Simulation summary

the reaction N2H4* → 2 NH2* on Ru(0001) precovered with 2.9 CH2CHCH2 per nm² (1.02 nm² cell) was studied in RPBE//rev-vdW-DF2 (remark: any barrier to entering the layer is left out), where its transition-state energy relative to the gas-phase reactant equals 0.49 eV. Within RPBE//rev-vdW-DF2, the bond-breaking step N2H4* → NH2NH* + H* on chlorine-precovered molybdenum (321), 7.2 Cl nm⁻² (lateral cell area: 1.11 nm²) (remark: any barrier to entering the layer is left out) is found to have a transition-state energy relative to the gas-phase reactant of 0.12 eV. Within optB88-vdW//rev-vdW-DF2, the reaction Rh(CH2CHCHCH2)(Cp)* → Rh(CH2CHCHCH)(Cp)* + H* on Rh(111) precovered with 5.7 NH per nm² (lateral cell area: 1.57 nm²) (remark: the same calculation in rev-vdW-DF2 missed its lab check on clean surfaces' barriers) is found to have a transition-state energy relative to the gas-phase reactant of -0.10 eV.